Computed values

CsTi3Bi5 (P6/mmm) by vdW-DF-cx => magnetization M 0.00 Bohr magnetons per atom
cubic perovskite potassium trifluoromanganate (No. 221) by revPBE+D3 (remark: in its own antiferromagnetic order) => magnetization M 0.00 Bohr magnetons per atom